Simulation summary

- Mo2In2C (P63/mmc): r2SCAN shear modulus 77 GPa, Young's modulus 197 GPa